{"formula": "gas-phase dissociative ionization e⁻ + CuCl(PMe3) → Cu(PMe3)⁺ + Cl + 2 e⁻", "xc": "B2GP-PLYP-D3(BJ)//ωB97X-D3(BJ)", "remark": "not checked against measurements", "thermochemical threshold at 0 K [eV]": 10.28}
{"formula": "the gas-phase ion-pair formation e⁻ + NiPr → iPr⁻ + N⁺ + e⁻", "case": "parent molecule: isopropylnitrene", "xc": "PBE0-D3(BJ)//ωB97X-D3(BJ)", "remark": "not checked against measurements", "thermochemical threshold at 0 K [eV]": 18.28}